At the B2GP-PLYP-D3(BJ)//ωB97X-D3(BJ) level, the gas-phase ion-pair formation e⁻ + AsCl2(SMe) → AsCl(SMe)⁺ + Cl⁻ + e⁻ (remark: not checked against measurements) shows a thermochemical reaction threshold ΔE(0 K) of 7.18 eV.
According to PBE0-D3(BJ)//ωB97X-D3(BJ), the gas-phase dissociative electron attachment e⁻ + Se(SiMe3)Cl → SeCl + SiMe3⁻ (remark: not checked against measurements) has a thermochemical reaction threshold ΔE(0 K) of 2.59 eV.
At the r²SCAN-D4//ωB97X-D3(BJ) level, the gas-phase dissociative ionization e⁻ + Rh(EtCp)(C2H4)2 → Rh(EtCp)(C2H4) + C2H4⁺ + 2 e⁻ (remark: not checked against measurements) shows a thermochemical reaction threshold ΔE(0 K) of 11.96 eV.
According to r²SCAN-D4//ωB97X-D3(BJ), the gas-phase dissociative ionization e⁻ + BS → B + S⁺ + 2 e⁻ (remark: not checked against measurements) has a thermochemical reaction threshold ΔE(0 K) of 16.48 eV.
According to PBE0-D3(BJ)//ωB97X-D3(BJ), the gas-phase dissociative ionization e⁻ + MoMe(CO) → MoMe⁺ + CO + 2 e⁻ (remark: not checked against measurements) has a thermochemical reaction threshold ΔE(0 K) of 8.42 eV.
According to ωB97M-V//ωB97X-D3(BJ), the reaction SiCl3(SH)(g) + e⁻ → SiCl3(g) + SH⁻(g) (remark: not checked against measurements) has a thermochemical reaction threshold ΔE(0 K) of 1.60 eV.
According to PBE0-D3(BJ)//ωB97X-D3(BJ), the reaction SiCl2(NiPr2)(g) + e⁻ → SiCl2(g) + NiPr2⁻(g) (remark: not checked against measurements) has a thermochemical reaction threshold ΔE(0 K) of 1.62 eV.
According to PBE0-D3(BJ)//ωB97X-D3(BJ), the gas-phase dissociative electron attachment e⁻ + TiCpF → TiCp + F⁻ (remark: not checked against measurements; a ground state's spin is unsure) has a thermochemical reaction threshold ΔE(0 K) of 3.38 eV.
At the ωB97M-V//ωB97X-D3(BJ) level, the SnO⁻ + OH channel of dissociative attachment to SnO(OH) in the gas phase (remark: not checked against measurements) shows a thermochemical reaction threshold ΔE(0 K) of 1.36 eV.
At the r²SCAN-D4//ωB97X-D3(BJ) level, the reaction CHF2CH2(g) + e⁻ → CHF2(g) + CH2⁻(g) (parent molecule: 2,2-difluoroethyl radical) (remark: not checked against measurements) shows a thermochemical reaction threshold ΔE(0 K) of 3.63 eV.
At the CCSD(T)//ωB97X-D3(BJ) level, the Zr(NH2)3⁻ + NH2 channel of dissociative attachment to Zr(NH2)4 in the gas phase (remark: not checked against measurements) shows a thermochemical reaction threshold ΔE(0 K) of 3.95 eV.
According to r²SCAN-D4//ωB97X-D3(BJ), the gas-phase dissociative electron attachment e⁻ + MoOCl(OEt) → MoCl(OEt)⁻ + O (remark: not checked against measurements) has a thermochemical reaction threshold ΔE(0 K) of 5.43 eV.
At the B2GP-PLYP-D3(BJ)//ωB97X-D3(BJ) level, the gas-phase dissociative electron attachment e⁻ + SnMe3(iPr) → SnMe2(iPr)⁻ + CH3 (remark: not checked against measurements) shows a thermochemical reaction threshold ΔE(0 K) of 1.27 eV.
According to PBE0-D3(BJ)//ωB97X-D3(BJ), the gas-phase dissociative electron attachment e⁻ + BH2Me → BHMe⁻ + H (remark: not checked against measurements) has a thermochemical reaction threshold ΔE(0 K) of 4.38 eV.
According to CCSD(T)//ωB97X-D3(BJ), the gas-phase dissociative ionization e⁻ + nPrCOOH → CH3CH2CH2CO2⁺ (as loosely held pieces) + H + 2 e⁻ (parent molecule: butyric acid) has a thermochemical reaction threshold ΔE(0 K) of 11.01 eV.
At the r²SCAN-D4//ωB97X-D3(BJ) level, the gas-phase dissociative electron attachment e⁻ + MoO2HCl → MoO2H⁻ + Cl (remark: not checked against measurements) shows a thermochemical reaction threshold ΔE(0 K) of 2.46 eV.
According to r²SCAN-D4//ωB97X-D3(BJ), the gas-phase dissociative electron attachment e⁻ + CF2ClCF2Cl → CF2ClCF2⁻ (as loosely held pieces) + Cl (parent molecule: 1,2-dichlorotetrafluoroethane) (remark: not checked against measurements) has a thermochemical reaction threshold ΔE(0 K) of 1.23 eV.
At the PBE0-D3(BJ)//ωB97X-D3(BJ) level, the gas-phase ion-pair formation e⁻ + TiMe4 → TiMe3⁺ + CH3⁻ + e⁻ (remark: not checked against measurements) shows a thermochemical reaction threshold ΔE(0 K) of 9.59 eV.
According to CCSD(T)//ωB97X-D3(BJ), the gas-phase dissociative ionization e⁻ + GeMeF3 → GeMeF2⁺ + F + 2 e⁻ (remark: not checked against measurements) has a thermochemical reaction threshold ΔE(0 K) of 13.88 eV.
At the PBE0-D3(BJ)//ωB97X-D3(BJ) level, the gas-phase ion-pair formation e⁻ + Ir(acac)3 → Ir(acac)2⁺ + acac⁻ + e⁻ (acac: acetylacetonato) (remark: not checked against measurements; an electronic state is unsure) shows a thermochemical reaction threshold ΔE(0 K) of 7.33 eV.
At the r²SCAN-D4//ωB97X-D3(BJ) level, gas-phase negative ion formation via e⁻ + SnBr3 → SnBr2 + Br⁻ (remark: not checked against measurements) shows a thermochemical reaction threshold ΔE(0 K) of -1.69 eV.
According to r²SCAN-D4//ωB97X-D3(BJ), the gas-phase ion-pair formation e⁻ + Te(OH)(OiPr) → Te(OiPr)⁺ + OH⁻ + e⁻ (remark: not checked against measurements) has a thermochemical reaction threshold ΔE(0 K) of 9.08 eV.
According to CCSD(T)//ωB97X-D3(BJ), the gas-phase DI channel e⁻ + Rh(O)H → 2e⁻ + RhO⁺ + H (remark: not checked against measurements; some of this molecule's thresholds have a large triples correction) has a thermochemical reaction threshold ΔE(0 K) of 11.24 eV.
According to B2GP-PLYP-D3(BJ)//ωB97X-D3(BJ), the gas-phase dissociative electron attachment e⁻ + AlMe2(tBu) → AlMe(tBu) + CH3⁻ (remark: not checked against measurements) has a thermochemical reaction threshold ΔE(0 K) of 3.48 eV.